NaZn(SO4)F in C2/c, (100) surface, ending in O over O and NaZnSF, from the bulk band edges / r2SCAN / ionisation energy: 7.7 eV
AgHgPS4 (10-1) in Pc, S-terminated, with AgHgP beneath, from the bulk band edges / HSE06 / ionisation energy: 6.9 eV
Sr2YGaTe5 (100) in Cmc2_1, Sr2YGaTe5-terminated, with Sr2YGaTe5 beneath, from the bulk band edges / r2SCAN+rVV10 / ionisation energy: 4.9 eV
macedonite (PbTiO3), (100) facet, PbO-terminated, with TiO2 beneath, from the bulk band edges / r2SCAN / ionisation energy: 4.6 eV; vs lab value: PbTiO3 (P4mm): ionisation energy = 6.9 eV (valence band maximum relative to vacuum)